DFT results

| compound | theory | μ [D] | mean electronic polarisability at zero frequency [Å3] |
|---|---|---|---|
| gaseous pyrrolidine | ωB97M-V without VV10//ωB97X-D3(BJ) | 1.33 | 8.48 |